DFT results

crystal  symmetry  system  method  calculated band gap [eV]
SrCaF4  P4/mmm  1 + 1 superlattice  DFT-PBEsol  6.90